Simulation summary

| formula | space group | method | colour CIELAB (L*) | colour CIELAB (a*) | colour CIELAB (b*) | colour CIELAB (C*) |
|---|---|---|---|---|---|---|
| IrMo5Nb6 | Immm | r²SCAN | 82 | 2 | 5 | 5 |